DFT results

compound & system & theory & remark & log10 of the ratio of the uptake rate on Pt(111) to that on Si$_{3}$N$_{4}$ at 150 °C & log10 of the ratio of the uptake rate on Pt(111) to that on Si$_{3}$N$_{4}$ at 250 °C & log10 of the ratio of the uptake rate on Pt(111) to that on Si$_{3}$N$_{4}$ at 350 °C \\
\hline
clean Pt(111) vs. a-Si$_{3}$N$_{4}$ bearing 4.3 NH$_{2}$/nm² and 4.3 NH/nm² & initial uptake of bis(acetylacetonato)dioxomolybdenum with no inhibitor, p$_{precursor}$ = 10 Pa & transition-state theory on optB88-vdW//r2SCAN+rVV10 (no better than guessing on published processes) & r2SCAN+rVV10 missed its lab check on sticking probabilities; first steps on ideal surfaces, not a film's selectivity; one patch of a glass that a learned potential made; the slab has a lower form; this approach missed its lab check on selectivity; uptake on Pt(111) may be too high; uptake on Si3N4 may be too low & 0.1 & 0.8 & 1.6 \\